Crystal & Case & Functional & Remark & Minimum Pt-Ti distance between adsorbate Pt and surface Ti [Å] & Minimum C-Ti distance between adsorbate C and surface Ti [Å] & Minimum H-Ti distance between adsorbate H and surface Ti [Å] & Maximum change in Pt–C bond length upon adsorption [Å] & Maximum change in C–H bond length upon adsorption [Å] & Largest C-C bond length change, adsorbed minus free molecule [Å] \\
\hline
Pt(MeCp)Me3 adsorbed on bare Ti(0001) & coverage 0.84 per nm², intact & r2SCAN+rVV10 & partly dissociated, with a bond stretched by over 18%; the slab's magnetism is unchecked; the slab's magnetism is probably much exaggerated; at best metastable, as a reacted form is lower in r2SCAN+rVV10 & 2.63 & 2.26 & 1.93 & 1.281 & 0.121 & 0.087 \\